Computed values

[PBE] CoNiC2 [P4/mmm]: theoretical E_g = 0.0 eV
[r²SCAN+rVV10] Ag6STeCl2 [C2]: theoretical E_g = 0.8 eV
[PBEsol] Ba2HfZrO6 [Fm-3m]: theoretical E_g = 3.2 eV
[LDA] 19H-SiC, +4.5% [0001] uniaxial strain, lateral dimensions fixed: theoretical E_g = 1.8 eV [experiment: unstrained SiC (6H, P63mc): band gap = 3.02 eV]
[HSE06@PBE] Ba2Cd2BiAsF2 [P4mm]: theoretical E_g = 1.1 eV
[LDA] La2RuAlO6 [I4/m], +1% isotropic strain within the (001) plane: theoretical E_g = 0.0 eV
[HSE06@PBE] Ga5P2As2Sb [Cm]: theoretical E_g = 1.3 eV
[HSE06@PBE] rorisite (CaFCl), under an applied pressure of 5 GPa: theoretical E_g = 7.2 eV
[GW (G0W0 from PBE)] Ba2BiSbO6 [R-3], +1.6% biaxial strain in the (10-10) plane: theoretical E_g = 2.8 eV
[PBE] YCl3, 2D sheet: theoretical E_g = 5.1 eV
[PBEsol] Ru2Ni2CuAl5 [P2/m], +2.4% [001] uniaxial strain, lateral dimensions fixed: theoretical E_g = 0.0 eV
[PBEsol+D3(BJ)] AuGaSSe [Cm], +1% isotropic strain within the (001) plane: theoretical E_g = 0.0 eV
[PBE] Nb3N5 [Cmcm], +1.2% uniaxial strain along [100]: theoretical E_g = 0.7 eV
[HSE06+D3(BJ)] tetragonal ZrOS: theoretical E_g = 1.6 eV
[PBE] NaCaAsO4 [Pnma], +3% isotropic strain within the (001) plane: theoretical E_g = 3.6 eV
[optB88-vdW] Ti4VCN4 [R3m], uniaxial strain ∥ [0001]: +1%: theoretical E_g = 0.0 eV